Computed values

a Ga vacancy near the interface of amorphous Al2O3 on amorphous InGaZnO4, 2.2 Å into the amorphous InGaZnO4 from interface 1 | r2SCAN (remark: one site in one model; a metastable level in HSE06; the glass itself may hold the carrier; includes a wider rearrangement of the stack; the same calculation in HSE06 missed its lab check) | ε(+3/+2) − E<sub>VBM</sub>, a-InGaZnO<sub>4</sub>: 0.21 eV | ε(+2/+1) − E<sub>VBM</sub>, a-InGaZnO<sub>4</sub>: 0.02 eV
O vacancy with extra NH, near the a-SiO<sub>2</sub>/a-InGaZnO<sub>4</sub> interface, 0.3 Å into the amorphous SiO2 from interface 1 | r2SCAN (remark: one site in one model; a metastable level in HSE06; the passivant doesn't stay bonded at the defect; the same calculation in HSE06 missed its lab check) | ε(+1/0) − E<sub>VBM</sub>, a-InGaZnO<sub>4</sub>: 0.90 eV